compound & space group & method & volumetric mass density [g cm⁻³] & average nearest-neighbor distance ⟨d$_{NN}$⟩ [angstrom] & unit-cell parameter a [angstrom] & cell length c [angstrom] & mean distance between the antimony site and the 9 closest atoms [angstrom] \\
\hline
TaSiSb & P4/nmm, no. 129 & r²SCAN & 10.06 & 2.700 & 3.658 & 8.156 & 3.033 \\